Simulation summary

GdYPd6In in P3m1
functional: r²SCAN
net magnetization: 0.80 Bohr magnetons per atom

EuAl2Ge2 in P-3m1, (11-20) surface plane, 4.2 Å film
functional: HSE12
net magnetization: 1.40 Bohr magnetons per atom

NiTaO4 in I41md, (110) surface plane, 7.0 Å film
functional: HSE
net magnetization: 0.17 Bohr magnetons per atom

Co5Cu2 in Immm, (100) surface, 6.2 Å film
functional: r²SCAN
net magnetization: 1.34 Bohr magnetons per atom